Computed values

## CdAlPS (R3m)
PBEsol results
volume: 22.2 Å³ per atom